Computed values

The (100) surface of RuZn3 [I4/mmm] (9.3 Å film) was studied in BEEF-vdW (remark: doubtful: it includes the strain energy of another functional's geometry), where its surface formation energy equals 1.60 J/m². Within DFT-PBEsol, tetragonal ZrMoO4 [I41/amd] is found to have a bulk elastic modulus of 272 GPa.